DD-PBE0 on HSE06 geometries run on Si, platinum-lithium pair (Pt_Si–Li_i), charge -1, spin 1, about Cs symmetry, nucleus: Si with 4 Si at 2.35 to 2.37 Å, 3.72 Å from the atom with the most spin, mean of 2 alike (remark: the ground state is unsure; sensitive to the k-mesh; rough, as it's sensitive to the k-mesh; the isotropic part lacks core polarization) finished: isotropic part of the ²⁹Si hyperfine tensor = -15.8 MHz, ²⁹Si dipolar hyperfine coupling T (A∥ = a_iso + 2T) = -1.59 MHz
r2SCAN run on TaN (tantalum nitride) (space group P-62m, no. 189), ruthenium diffusion by exchange with a vacancy, on the Ta sublattice, in a pair with one Ta vacancy (remark: this method missed its lab check; may not be converged with the cell's size) finished: activation energy of diffusion at a fixed vacancy concentration = 3.52 eV
LDA on r2SCAN+rVV10 geometries run on Pca2_1 ZrO2 (001) slab in vacuum (6 cation layers), P along [001], 1×2 supercell, 2 each of OH⁻ on the (+) polar surface and H⁺ on the (−) polar surface, Zr-site doping with 1 Ba plus 1 O vacancy per 53 Å² supercell, Ba in cation layer 1 counted from the (−) surface (remark: the same calculation in r2SCAN+rVV10 missed its lab check; includes a lasting rearrangement of the host) finished: energy change on moving Ba out of the middle of the film, negative if favorable = -2.319 eV per Ba
r2SCAN+rVV10 run on wz-AlN:Zn,Zr with 8.33% Zn and 8.33% Zr as percentages of all cation sites, (0001) film, +3% biaxial strain, Al40Zn4Zr4N48 SQS cell, homogeneous polarization switching via the h-BN-like structure finished: average volume per cation in the transition-state structure = 20.15 Å3, lattice parameter ratio c/a of the transition-state structure = 1.344, computed band gap (at the transition state) = 2.25 eV
r2SCAN run on gallium zinc oxide (amorphous, 5 Ga per 1 Zn), O atom (bonded to 2 Ga and 1 Zn; 3.58 Å from the defect) at interstitial H (charge +1; as a hydroxyl; nearest metals Ga at 2.4 Å, Ga at 2.4 Å, Ga at 2.8 Å, Zn at 2.9 Å and Ga at 3.0 Å) (remark: such values missed their lab check; a learned potential made the glass) finished: ¹⁷O NMR quadrupolar coupling parameter C_Q = 4.16 MHz, asymmetry ηQ of the quadrupole coupling tensor = 0.75
r2SCAN run on amorphous In-Zn oxide (In:Zn = 1:3), O atom (bonded to 3 In and 1 Zn; 3.12 Å from the defect) at an O vacancy (charge +2; the missing O was bonded to 2 In and 2 Zn; nearest metals In at 2.4 Å, In at 2.5 Å, Zn at 2.5 Å, Zn at 2.9 Å and Zn at 2.9 Å) (remark: not checked against measurements; a learned potential made the glass; without the cell's charged background, about 0.2 eV higher per unit of positive charge; with the core hole its sign may differ) finished: initial-state ΔBE(O 1s) vs. the O mean in the defect-free film = -0.23 eV, initial-state contribution to the O 1s binding energy shift, referenced to the same atom with no defect present = 0.23 eV
DD-PBE0 on HSE06 geometries run on quartz (SiO2) (space group P3221, no. 154), hafnium-copper pair (Hf_Si–Cu_i), charge +2, spin 1/2, about C1 symmetry, nucleus: O with 2 Si at 1.65 to 1.66 Å and 1 Cu at 2.24 Å, 2.24 Å from the atom with the most spin (remark: the sign means little, as η is near 1) finished: ¹⁷O quadrupolar coupling constant CQ = -4.74 MHz
RPBE on rescaled rev-vdW-DF2 geometries run on outward diffusive transport of F at the mixed Al–Ir termination of IrAl(110), surface coverage of 5.9 F atoms per nm², 3 per supercell, most weakly adsorbed atom going from its most favorable site no deeper than 2.15 Å to its most favorable surface site, the rest left on the surface (remark: not checked against measurements; a whole plane shifted sideways, so it may depend on the slab's size; the saddle leads to a state with another adatom moved) finished: overall energy barrier without zero-point correction = 0.04 eV
RPBE ΔSCF on r2SCAN+rVV10 geometries run on clean Pt(111), N atom (bonded to 3 H, and to Pt of the surface) of intact adsorbed NH3, adsorbed at a surface density of 0.94 × 10¹⁴ per cm² finished: N 1s binding energy (referenced to the Fermi level, calibrated to one measured line) = 400.10 eV
HSE06 run on BN (space group F-43m), Co on B's site, net spin 2 μB at charge 0 and 3 μB at charge -1 (remark: such values missed their lab check) finished: spectral width of the emission at T = 0 K (e⁻ capture, initial q = 0) = 0.57 eV, emission bandwidth at 0 K for hole capture by a center of charge -1 = 0.53 eV
HSE06 run on monoclinic HfO2 (space group P21/c, no. 14), niobium-tin pair (NbHf–SnHf), charge 0, spin 1/2, about C1 symmetry, nucleus: Sn with 7 O at 2.03 to 2.36 Å, part of the defect, 3.4 Å from the atom with the most spin (remark: the isotropic part lacks core polarization) finished: tin-119 hyperfine tensor eigenvalue with the smallest absolute value = -1188 MHz, A(¹¹⁹Sn) principal value (middle in magnitude) = -1190 MHz, principal ¹¹⁹Sn hyperfine coupling constant of largest magnitude = -1220 MHz
r2SCAN run on amorphous phase of In-Ga-Zn-O with 2:1:2 cation stoichiometry, O atom (bonded to 4 In at 2.16 to 2.26 Å), defect-free quenched configuration #5 (remark: such values missed their lab check; a learned potential made the glass; the sign means little, as η is near 1) finished: ¹⁷O NMR quadrupolar coupling parameter C_Q = -2.72 MHz, asymmetry ηQ of the quadrupole coupling tensor = 0.91